amorphous InGaZnO$_{4}$ with a low mass density of 4.75 g cm⁻³, O atom (bonded to 1 Ga and 2 Zn; 2.95 Å from the defect) at interstitial H (charge +1; as a hydroxyl; nearest metals Ga at 2.4 Å, Ga at 2.6 Å, Zn at 2.7 Å, Zn at 2.9 Å and In at 3.2 Å)
functional: HSE06 on r2SCAN geometries
remark: such values missed their lab check; a learned potential made the glass
NQCC C_Q for ¹⁷O: 5.49 MHz